formula  symmetry  case  functional  remark  result
YSc2O4  Cmcm  neutral O interstitial, 42-atom cell  HSE06  -  near-Fermi-level density of states (DOS, window half-width ≈ 0.4 eV) 0.095 states/eV per atom
monoclinic TaMoN  Cm  (010) slab, slab thickness = 5.9 Å  r2SCAN+D3(BJ)  doubtful: the cells may differ in a second way, such as a distortion that only some of them made, so their differences needn't come from the stated change  γ_surf 3.14 J/m^2
tetragonal La5Ag4Cu  P4/mmm  -  HISS  -  near-Fermi-level density of states (DOS, window half-width ≈ 0.2 eV) 0.620 states/eV per atom
KLuO2  P63/mmc  neutral H interstitial, 32-atom cell  PBEsol  -  maximum host-atom displacement 0.177 Å
tetragonal NiAuIn4  P4/mmm  neutral In antisite on the Au site (InAu), supercell of 24 atoms  HSE06  -  near-Fermi-level density of states (DOS, window half-width ≈ 0.4 eV) 0.299 states/eV per atom
Y4N2STe2  C2/m  -  DD-RSH-CAM  -  theoretical largest energy gap near the Fermi level 1.755 eV; theoretical HOMO-LUMO gap 1.755 eV
hexagonal Hf4AlC2Te  P-6m2  (11-20) slab, slab thickness = 8.4 Å  r2SCAN+SOC  -  near-Fermi-level density of states (DOS, window half-width ≈ 0.2 eV) 0.525 states/eV per atom
tiemannite (mercury(II) selenide)  -  Zr-on-Hg substitution (ZrHg), site fraction 1/16  r2SCAN  doubtful  energy of substitution -1.56 eV
tetragonal TiTa  P4/nmm  (001) slab, slab thickness = 12.9 Å  LDA  -  work function 3.54 eV
NiAs-type BaO  P63/mmc  (10-10) surface, 16.2 Å film  SevenNet-0+D3(BJ) (machine-learned potential)  -  γ_surf 0.70 J/m^2
monoclinic ordered CdS0.2Te0.8  Cm  -  HSE06  -  unit-cell parameter a 15.07 Å; lattice parameter b 4.546 Å; c-axis lattice parameter 11.13 Å; ρ 5.539 g cm⁻³; mean NN distance 2.727 Å; lattice parameter β (conventional cell) 119.7 degrees
monoclinic Ca2PtCuAl4  Pm  -  PBEsol  -  theoretical E_gap 0.00 eV
tetragonal Ga2Al2AsSb3  P-4m2  In-on-Ga substitution (InGa), site fraction 1/8  BEEF-vdW  -  energy of substitution 0.20 eV
monoclinic Ta2Pd4AgHg2  C2/m  -  mBEEF  doubtful: it includes the strain energy of another functional's geometry  mixing energy relative to Ta2Pd4Hg3 and Ta2Pd4Ag3 in the C2/m structure 1.200 meV per atom
trigonal RuNi3Cu2  P3m1  (11-20) slab, slab thickness = 6.3 Å  HSE06  -  near-Fermi-level density of states (DOS, window half-width ≈ 0.2 eV) 0.279 states/eV per atom; degree of spin polarisation around E_F -4.61 %; largest on-site spin moment 1.147 Bohr magnetons
tetragonal ZrCuGe  I4/mmm  -  HSE06  -  formation energy per atom -0.68 eV atom⁻¹
monoclinic Bi3SbSe6  P21/m  -  N12  -  electron effective mass m* 0.19 m_e
rhombohedral CoSnF6  R-3  Cu-on-Co substitution (CuCo), site fraction 1/4  PBEsol+DMFT  -  maximum dynamically screened moment of a d shell in the paramagnetic state 2.920 Bohr magnetons; maximum short-time (τ = 0) d-shell moment 2.934 Bohr magnetons
HfTaN2  P-3m1  (10-10) surface, 10.3 Å film  r2SCAN+SOC  -  γ_surf 0.10 J/m^2
Pt3TeS5  -  neutral vacant S site (VS) (site 3 of 5) in a sheet, relative to the pure elements, supercell of 27 atoms  MACE-MPA-0 (machine-learned potential)  -  defect formation energy 1.80 eV
orthorhombic AuSb  Pnma  In-on-Sb substitution (InSb), site fraction 1/16  HSE06  -  near-Fermi-level density of states (DOS, window half-width ≈ 0.4 eV) 0.324 states/eV per atom
ZrMoSi  Pnma  -  r2SCAN  -  formation energy per atom -0.77 eV atom⁻¹
monoclinic Sc2BiSe  C2/m  -  r2SCAN  -  Θ_D (elastic) 299.2 K
trigonal LaIrSbO6  P312  (11-20) slab, slab thickness = 5.3 Å  MACE-MPA-0 (machine-learned potential)  -  γ_surf 0.98 J/m^2